(2×1) Ge(100) with one hydrogen atom chemisorbed on each atom of the surface dimers, etch step (*Ge)GeF3 + HF(g) + H2O(g) → *GeH + GeF4(g) + H2O(g) (HF breaking the last Ge-Ge back bond, with H2O as the proton's relay; once the site has reacted with 2 HF), 1.28 nm² cell by r2SCAN+rVV10 -> Ge-F distance at the transition state (a bond that the reaction forms) 1.83 Å, O-H distance at the transition state (a bond that the reaction forms) 1.00 Å, Ge-H distance at the transition state (a bond that the reaction forms) 1.87 Å, scissile F–H bond length in the transition structure 1.61 angstrom, scissile O–H bond length in the transition structure 1.32 angstrom, TS bond distance of the Ge–Ge bond cleaved in the reaction 3.03 angstrom